Simulation summary

wurtzite AlN with Er on 50% of the cation sites, stress-free, one quasi-random Al24Er24N48 cell by r2SCAN+rVV10 → average volume per cation 26.98 Å³, axial ratio c/a 1.471, mean u parameter 0.4067
tetragonal P42/nmc Hf0.5Zr0.5O2 with Y substituting 6.25% of the cation sites and charge-compensating vacancies on 1.56% of the O sites, Hf15Zr15Y2O63 SQS supercell, one configuration, matched to the polar phase's (111) plane at +2% biaxial strain, own lowest-energy orientation by r2SCAN+rVV10 (remark: the tetragonal cell is distorted, and is tetragonal only on average) → average volume per cation 34.12 Å³, (σxx + σyy)/2 with z along the plane normal, tensile positive 3.3 GPa
La-doped wurtzite GaN with La on 16.7% of cation sites, (0001) film, -1% biaxial strain, one Ga40La8N48 SQS by r2SCAN+rVV10 → average volume per cation 25.01 Å³, axial ratio c/a 1.637, mean u parameter 0.3769, (σxx + σyy)/2 with z along the plane normal, tensile positive -3.2 GPa
wurtzite GaN co-doped with Ca (8.33% of cation sites) and Ti (8.33% of cation sites), (0001) film, -2% biaxial strain, one Ga40Ca4Ti4N48 SQS by r2SCAN+rVV10 → average volume per cation 23.02 Å³, axial ratio c/a 1.662, mean u parameter 0.3741, (σxx + σyy)/2 with z along the plane normal, tensile positive -7.7 GPa